Simulation summary

At the PBEsol, Reuss's bound at 300 K level, LaNiSb (P63/mmc) shows a BR (300 K, PBEsol) of 83.6 GPa.
At the PBEsol, Reuss's bound at 300 K level, Mn4BeB4 (manganese beryllium boride) (Immm, No. 71) shows a BR (300 K, PBEsol) of 252.9 GPa.
According to PBEsol, Reuss's bound at 300 K, L12 LiAl3 has a BR (300 K, PBEsol) of 62 GPa.
According to PBEsol, Reuss's bound at 300 K, Fe4ZnB4 (iron zinc boride) (Immm, No. 71) has a BR (300 K, PBEsol) of 221.2 GPa.
At the PBEsol, Reuss's bound at 300 K level, Yb2AlGe2 (P4/mbm) shows a BR (300 K, PBEsol) of 67.2 GPa.
According to PBEsol, Reuss's bound at 300 K, Mg4Rh7As6 (magnesium rhodium arsenide) (Im-3m, No. 229) has a BR (300 K, PBEsol) of 145.1 GPa.
At the PBEsol, Reuss's bound at 300 K level, Li2Ti3CuBi3 intermetallic (P63/mcm, No. 193) shows a BR (300 K, PBEsol) of 70.4 GPa.
According to PBEsol, Reuss's bound at 300 K, half-Heusler ZrRhBi has a BR (300 K, PBEsol) of 133 GPa.
According to PBEsol, Reuss's bound at 300 K, BaSr3 (Pm-3m) has a BR (300 K, PBEsol) of 10.9 GPa.
According to PBEsol, Reuss's bound at 300 K, Tb2CdTl3 intermetallic (P3m1, No. 156) has a BR (300 K, PBEsol) of 55.5 GPa.
According to PBEsol, Reuss's bound at 300 K, Lu4PdGa12 intermetallic (Im-3m, No. 229) has a BR (300 K, PBEsol) of 85 GPa.
At the PBEsol, Reuss's bound at 300 K level, ThRu2SiC (Cmcm, No. 63) shows a BR (300 K, PBEsol) of 203 GPa.
According to PBEsol, Reuss's bound at 300 K, Mo2Zn9Al3 intermetallic (P-3m1, No. 164) has a BR (300 K, PBEsol) of 108.5 GPa.
At the PBEsol, Reuss's bound at 300 K level, TiP2S6 (Fdd2, No. 43) shows a BR (300 K, PBEsol) of 8.2 GPa.
According to PBEsol, Reuss's bound at 300 K, Pa3P4 (I-43d) has a BR (300 K, PBEsol) of 137.3 GPa.
At the PBEsol, Reuss's bound at 300 K level, ThCuPO (P4/nmm) shows a BR (300 K, PBEsol) of 146 GPa.
According to PBEsol, Reuss's bound at 300 K, Mg3Ru2 intermetallic (P4132, No. 213) has a BR (300 K, PBEsol) of 110.9 GPa.
According to PBEsol, Reuss's bound at 300 K, PrOsC2 (Amm2) has a BR (300 K, PBEsol) of 151 GPa.
According to PBEsol, Reuss's bound at 300 K, NbW3 intermetallic (Fm-3m, No. 225) has a BR (300 K, PBEsol) of 283 GPa.
At the PBEsol, Reuss's bound at 300 K level, HfTi2N (hafnium titanium nitride) (Cmmm, No. 65) shows a BR (300 K, PBEsol) of 152 GPa.
At the PBEsol, Reuss's bound at 300 K level, Zr5Sb3P (P63/mcm, No. 193) shows a BR (300 K, PBEsol) of 113.6 GPa.
According to PBEsol, Reuss's bound at 300 K, Sr7Ag3 intermetallic (P63mc, No. 186) has a BR (300 K, PBEsol) of 19.2 GPa.
At the PBEsol, Reuss's bound at 300 K level, Zr5Sn3Si (zirconium tin silicide) (P63/mcm, No. 193) shows a BR (300 K, PBEsol) of 116.4 GPa.
At the PBEsol, Reuss's bound at 300 K level, nickel triphosphide (NiP3) (Im-3, No. 204) shows a BR (300 K, PBEsol) of 130.2 GPa.
According to PBEsol, Reuss's bound at 300 K, Ca3Au3PbAs2 (P-62m) has a BR (300 K, PBEsol) of 65 GPa.
At the PBEsol, Reuss's bound at 300 K level, ZnPdPt2O6 (zinc palladium platinum oxide) (Cmmm, No. 65) shows a BR (300 K, PBEsol) of 206 GPa.
According to PBEsol, Reuss's bound at 300 K, Cs2Mo3As3 (cesium molybdenum arsenide) (P-6m2, No. 187) has a BR (300 K, PBEsol) of 30.8 GPa.
At the PBEsol, Reuss's bound at 300 K level, SrNi2P4 (strontium nickel phosphide) (Fddd, No. 70) shows a BR (300 K, PBEsol) of 107.2 GPa.
At the PBEsol, Reuss's bound at 300 K level, Cr4AlB4 (chromium aluminum boride) (Immm, No. 71) shows a BR (300 K, PBEsol) of 258.4 GPa.
At the PBEsol, Reuss's bound at 300 K level, Zr4RuOsSi4 (zirconium ruthenium osmium silicide) (Cm, No. 8) shows a BR (300 K, PBEsol) of 170.2 GPa.
At the PBEsol, Reuss's bound at 300 K level, NbFeSb (F-43m) shows a BR (300 K, PBEsol) of 178 GPa.
At the PBEsol, Reuss's bound at 300 K level, Na2Mo3As3 (sodium molybdenum arsenide) (P-6m2, No. 187) shows a BR (300 K, PBEsol) of 32 GPa.